Calculated properties

PBE run on CoLaO₂Te (Pmm2, no. 25) (remark: doubtful: the average over energy may be far from the value at the Fermi level itself, and can even change the other way) finished: density of states within about 0.2 eV of the Fermi level = 0.487 states/eV per atom